Computed values

DFT (PBEsol) predicts that In2AlGaP2Sb2 (Cm) (-1.6% biaxial strain in the (010) plane) has a volume of 26.3 Å3/atom. r2SCAN+D3(BJ) gives RbBaCO3F (P-6m2) a m_e* of 0.58 m0. TPSS predicts that ScAsO4 (P2/c) has a computed band gap of 2.87 eV. PBEsol+D3(BJ) predicts that Li5PTe (P4/mmm) has a m_e* of 0.42 m0. DFT (r2SCAN) gives LaGe2TaO8 (I-4) a hole effective mass m_h* harmonically averaged over directions of 1.401 m0. DFT (PBEsol) gives WZ AlAs (-1.2% strain applied along the [0001] axis) a strain energy of 1.379 meV per atom and a uniaxial tensile stress (negative in compression) of -1.588 GPa. DFT (r2SCAN) predicts that KLiO (potassium lithium oxide) (F-43m) has a volume of 16.3 Å3/atom. DFT (r2SCAN) predicts that Ba2MgCd3Ge4 (C222) has a K_0 of 51 GPa. HLE17 gives AuCNS (R3m) a m_e* of 0.66 m0. DFT (PBEsol) gives ZrV2NbN4 (zirconium vanadium niobium nitride) (P4/mmm) (remark: not the ground state) a total magnetic moment per atom of 0.11 μ_B/atom. hybrid DFT (HSE06) predicts that MgHfN2 (magnesium hafnium nitride) (R-3m) (-1% strain applied along the [0001] axis) has a computed band gap of 1.86 eV. hybrid DFT (HSE06) gives ZrPtGe (zirconium platinum germanide) (P-6m2) a density of states within about 0.2 eV of the Fermi energy of 0.287 states/eV per atom and a mean magnitude of the group velocity on the Fermi surface of 7.033 10⁵ m/s.